First-principles data

Formula	Symmetry	System	Theory	Remark	Result
Sc2GeSiO7	#8	-	PBE	doubtful	reciprocal of the direction-averaged inverse hole effective mass 3.062 mₑ
1T-stannic sulfide	-	two-dimensional crystal, 2 monolayers	LDA	-	reciprocal of the direction-averaged inverse hole effective mass 0.435 mₑ
CuAgAl2S2Se2	#1	-	LDA	-	reciprocal of the direction-averaged inverse hole effective mass 0.494 mₑ; mixing enthalpy with respect to Cc CuAlSSe and Cc AgAlSSe 8.756 meV/atom
Zr4S6TeSe	-	two-dimensional crystal	GFN1-xTB (tight binding)	-	reciprocal of the direction-averaged inverse hole effective mass 0.523 mₑ
CeZr3O8	#221	-	r2SCAN	-	reciprocal of the direction-averaged inverse hole effective mass 1.489 mₑ; shear modulus (VRH average) 102.6 GPa; E_Hill 269.2 GPa; highest phonon frequency at q = 0 for the cell used in the calculation 674.1 cm^-1; νH 0.312; polycrystalline P-wave velocity 7.611 km/s
Ti2SiGeN4O2	#1	-	revPBE	doubtful	reciprocal of the direction-averaged inverse hole effective mass 1.835 mₑ
Sn2SSe3	#8	two-dimensional crystal, number of layers: 1	PBEsol+D3	-	reciprocal of the direction-averaged inverse hole effective mass 0.386 mₑ
Zn6SeSTe4	C2	-	PBEsol	-	reciprocal of the direction-averaged inverse hole effective mass 0.216 mₑ; mixing enthalpy with respect to C222 Zn3SeTe2 and C222 Zn3STe2 0.026 meV/atom
ZrSnHf4O12	I222	-	PBE	doubtful	reciprocal of the direction-averaged inverse hole effective mass 2.390 mₑ
BN	P-6m2	sheet, 2 layers	GLLB-SC	-	reciprocal of the direction-averaged inverse hole effective mass 3.216 mₑ
Hf3SSe5	#146	-	LDA	-	reciprocal of the direction-averaged inverse hole effective mass 0.251 mₑ
KY2AgO4	#12	-	PBE	-	reciprocal of the direction-averaged inverse hole effective mass 1.740 mₑ